First-principles data

WO$_{3}$ (amorphous), reaction W-O + H2S → W-SH + H-O of one molecule with one W-O bond, single typical site, bond length 2.02 Å, target W coordination: 5 O, leaving O coordination: 2 W, bond angle at O: 170°, molecule alongside but not yet reacted | r2SCAN+rVV10 (remark: a learned potential made the glass; other bonds change too; its cells are open ones, with large voids) | W(attacked)–O(leaving) distance: 2.12 angstrom | distance from the molecule-derived S to the attacked W site: 2.92 angstrom | distance between the S of the molecule and the transferred H: 1.35 angstrom | interatomic distance between the departing O and the migrating H: 3.32 angstrom